{"formula": "hexagonal Ru₂B₃(101̄1) grown on orthorhombic SiSe₂(010)", "xc": "r²SCAN+rVV10", "remark": "this method failed a lab check: work of separation", "work of separation [J/m²]": 1.00}
{"formula": "Pt(001) coating on ZrO₂(001) (tetragonal zirconia type)", "xc": "r²SCAN+rVV10", "remark": "this method failed a lab check: a work of adhesion's change between two substrates", "work of separation [J/m²]": 1.32, "work of adhesion (at most twice the metal's surface energy) [J/m²]": 1.32, "contact angle [degrees]": 118}
{"formula": "bct In(110) grown on tetragonal Sr₃SiO₅(101)", "xc": "r²SCAN+rVV10", "remark": "this method failed a lab check: work of separation", "work of separation [J/m²]": 0.87}
{"formula": "monoclinic Al₂O₃(100) grown on cubic ZnTe(110)", "xc": "r²SCAN+rVV10", "work of separation [J/m²]": 0.21, "shortest distance across [Å]": 3.23, "interface dipole [eV]": 0.10}
{"formula": "P-6m2 MoP(10-11) on Imma BaAg2(112)", "xc": "r²SCAN+rVV10", "work of separation [J/m²]": 2.07, "shortest distance across [Å]": 2.58, "contact potential [eV]": 1.62}
{"formula": "cubic SrF₂(110) grown on cubic CsBr(110)", "xc": "r²SCAN+rVV10", "work of separation [J/m²]": 0.65, "shortest distance across [Å]": 3.04, "interface dipole [eV]": -0.72}
{"formula": "stack of two Pb₅S₂I₆ monolayers", "xc": "r²SCAN+rVV10", "work of separation [J/m²]": 0.214, "shear stiffness [GPa/nm]": 20.0, "gap between the layers' outermost nuclei [Å]": 0.323}
{"formula": "rhombohedral Sr₃P₂O₈(0001) grown on olivine-type BeAl₂O₄(100)", "xc": "r²SCAN+rVV10", "work of separation [J/m²]": 2.15, "shortest distance across [Å]": 1.80, "interface dipole [eV]": -2.17}
{"formula": "cubic GeTe(100) grown on cubic InSb(100)", "xc": "r²SCAN+rVV10", "work of separation [J/m²]": 0.49, "shortest distance across [Å]": 2.88, "interface dipole [eV]": 0.04}
{"formula": "fcc Cu(111) grown on rhombohedral MgB₉N(0001)", "xc": "r²SCAN+rVV10", "remark": "this method failed a lab check: work of separation", "work of separation [J/m²]": 2.83}
{"formula": "ζ-Fe2N-type W₂C(101) grown on rhombohedral RbErO₂(0001)", "xc": "r²SCAN+rVV10", "remark": "this method failed a lab check: work of separation", "work of separation [J/m²]": 0.45}
{"formula": "hexagonal TaB₂(0001) grown on cubic YIr₂(111)", "xc": "r²SCAN+rVV10", "work of separation [J/m²]": 4.87, "shortest distance across [Å]": 2.25, "contact potential [eV]": 2.82}
{"formula": "C49 ZrSi₂(021) grown on orthorhombic Sr₂Sn(001)", "xc": "r²SCAN+rVV10", "remark": "this method failed a lab check: work of separation", "work of separation [J/m²]": 1.52}
{"formula": "P63/mmc V2GaC(0001) on Pnma LaYO3(110)", "xc": "r²SCAN+rVV10", "remark": "this method failed a lab check: work of separation", "work of separation [J/m²]": 1.85}
{"formula": "Cmc21 Mg2PN3(100) on Pnma NdRhO3(011)", "xc": "r²SCAN+rVV10", "work of separation [J/m²]": 2.55, "shortest distance across [Å]": 1.97, "interface dipole [eV]": -1.03}
{"formula": "α-Li₃N(101̄0) grown on trigonal Si₃N₄(101̄0)", "xc": "r²SCAN+rVV10", "work of separation [J/m²]": 3.41, "shortest distance across [Å]": 1.66, "interface dipole [eV]": -1.30}
{"formula": "C2/c Nb2O5(111) on P63mc CdS(11-20)", "xc": "r²SCAN+rVV10", "work of separation [J/m²]": 0.52, "shortest distance across [Å]": 2.24, "interface dipole [eV]": 0.31}
{"formula": "tetragonal TaTe₄(100) grown on cubic HfN(100)", "xc": "r²SCAN+rVV10", "work of separation [J/m²]": 1.34, "shortest distance across [Å]": 2.79, "contact potential [eV]": 2.68}
{"formula": "CuPd(110) coating on delafossite-type CuAlO₂(011̄2)", "xc": "r²SCAN+rVV10", "remark": "this method failed a lab check: a work of adhesion's change between two substrates", "work of separation [J/m²]": 1.36, "work of adhesion (at most twice the metal's surface energy) [J/m²]": 1.36, "contact angle [degrees]": 108}
{"formula": "Cu3Au-type NbIr₃(110) grown on cubic GaAs(110)", "xc": "r²SCAN+rVV10", "remark": "this method failed a lab check: work of separation", "work of separation [J/m²]": 3.29}
{"formula": "rhombohedral LaCuO₂(011̄2) grown on orthorhombic SrZrO₃(010)", "xc": "r²SCAN+rVV10", "work of separation [J/m²]": 1.17, "shortest distance across [Å]": 2.14, "interface dipole [eV]": -0.10}
{"formula": "tetragonal TiAl(101) grown on orthorhombic ScAlO₃(100)", "xc": "r²SCAN+rVV10", "remark": "this method failed a lab check: work of separation", "work of separation [J/m²]": 1.96}
{"formula": "P63/mmc V2AlC(0001) on C2/c CaAl4O7(11-1)", "xc": "r²SCAN+rVV10", "remark": "this method failed a lab check: work of separation", "work of separation [J/m²]": 2.06}
{"formula": "Fd-3m Ti2C(110) on Fm-3m CaO(100)", "xc": "r²SCAN+rVV10", "remark": "this method failed a lab check: work of separation", "work of separation [J/m²]": 1.26}
{"formula": "P42/nmc HfO2(101) on P63/mmc InSe(0001)", "xc": "r²SCAN+rVV10", "work of separation [J/m²]": 0.35, "shortest distance across [Å]": 3.09, "interface dipole [eV]": 0.32}
{"formula": "cubic SrS(100) grown on orthorhombic Zn₂SnO₄(001) [spinel (100)]", "xc": "r²SCAN+rVV10", "work of separation [J/m²]": 1.27, "shortest distance across [Å]": 2.26, "interface dipole [eV]": -0.20}
{"formula": "P63/mmc RhTe(10-11) on C2/c LuNbO4(010)", "xc": "r²SCAN+rVV10", "remark": "this method failed a lab check: work of separation", "work of separation [J/m²]": 0.46}
{"formula": "stannite-type Ag₂ZnSnS₄(001) grown on orthorhombic LaScO₃(100)", "xc": "r²SCAN+rVV10", "work of separation [J/m²]": 0.58, "shortest distance across [Å]": 2.29, "interface dipole [eV]": 0.65}
{"formula": "cubic YPt₃(100) grown on orthorhombic Cu₃Sn(001)", "xc": "r²SCAN+rVV10", "work of separation [J/m²]": 3.26, "shortest distance across [Å]": 2.49, "contact potential [eV]": 0.70}
{"formula": "P63/mmc C(0001) on P63/mmc BN(0001)", "xc": "r²SCAN+rVV10", "remark": "this method failed a lab check: work of separation", "work of separation [J/m²]": 0.42}
{"formula": "hexagonal ZrB₂(112̄0) grown on triclinic HfZrO₄(001) [baddeleyite (001)]", "xc": "r²SCAN+rVV10", "remark": "this method failed a lab check: work of separation", "work of separation [J/m²]": 2.46}
{"formula": "rhombohedral PtTe(0001) grown on cubic BAs(111)B", "xc": "r²SCAN+rVV10", "remark": "this method failed a lab check: work of separation", "work of separation [J/m²]": 0.75}